1. FrCsTiCl6 (F-43m): DFT-PBEsol G_VRH 5.82 GPa, Young's modulus (Voigt–Reuss–Hill average) 14.94 GPa, maximum phonon frequency at Γ (simulation cell) 325.5 cm⁻¹, mixing enthalpy with respect to Fm-3m Fr2TiCl6 and Fm-3m Cs2TiCl6 0.549 meV/atom, ν_H 0.284, longitudinal wave velocity of the polycrystalline aggregate 2.256 km s⁻¹
2. TaRh intermetallic (P4/mmm, #123): PET-OMAD-S (machine-learned potential) G_VRH 81.05 GPa, Young's modulus (Voigt–Reuss–Hill average) 218.0 GPa, elastic stiffness constant C11 379.7 GPa, elastic stiffness constant C12 117.1 GPa, elastic stiffness constant C13 187.0 GPa, elastic stiffness constant C33 380.7 GPa
3. Zn5STe4 (I-4m2): Stillinger-Weber (force field) G_VRH 24.84 GPa, Young's modulus (Voigt–Reuss–Hill average) 66.09 GPa, elastic stiffness constant C11 105.9 GPa, elastic stiffness constant C12 43.74 GPa, elastic stiffness constant C13 50.49 GPa, elastic stiffness constant C33 84.39 GPa
4. Y2ScAg3 intermetallic (P4/mmm, #123): PET-OMAD-S (machine-learned potential) G_VRH 28.34 GPa, Young's modulus (Voigt–Reuss–Hill average) 75.29 GPa, elastic stiffness constant C11 94.74 GPa, elastic stiffness constant C12 61.65 GPa, elastic stiffness constant C13 61.02 GPa, elastic stiffness constant C33 101.5 GPa